DFT results

| compound | system | theory | remark | segregation energy from a substitutional site in bulk Rh (negative if bound) (most stable site) [eV] |
|---|---|---|---|---|
| Si solute at the Σ5(310)[001] STGB in fcc Rh | one solute atom per 0.91 nm² | PBEsol | the same calculation in r2SCAN missed its lab check | -0.70 |